reaction MoCp(CO)2(NO)* + O* → Mo(cyclo[CCHCHCHCH])(CO)2(NO)* + OH* on Mo(110) by RPBE//rev-vdW-DF2 (remark: this method puts whole depositions too far uphill; a ligand is bound by another atom than usual) -> reaction energy (each species adsorbed separately) 1.50 eV
reaction AlH2(N(CH3)2)* → AlH(N(CH3)2)* + H* on Al-terminated γ-TiAl(110) by rev-vdW-DF2 (remark: this method puts whole depositions too far uphill) -> reaction energy (each species adsorbed separately) -0.46 eV